| Crystal | Space group | System | Theory | Computed band-gap energy [eV] |
|---|---|---|---|---|
| Ag3Al | P-6m2, no. 187 | (11-20) surface plane, thickness t = 4.3 Å | HISS | 0.00 |
| La8Si7Ge | Cm, no. 8 | - | HSE03 | 0.00 |
| HfCuSi2 | - | (100)-cut slab, thickness ~7 Å, Ni replacing the outermost Cu atoms | HSE | 0.00 |
| Mg2CdZnO4 | I-42m, no. 121 | (100) surface plane, thickness t = 7.1 Å | HSE | 0.79 |
| CdZn2S2Se | R3m, no. 160 | - | GGA-PBEsol | 0.68 |
| K2AgVCl6 | P-3m1 | (10-10) surface, 17.8 Å film | HSE | 2.67 |
| SrMg2Ag4 | I4/mmm, no. 139 | (100) surface plane, thickness t = 14.3 Å | HSE | 0.00 |
| MgGa2Al2 | I4/mmm, no. 139 | - | PBEsol+D3(BJ) | 0.00 |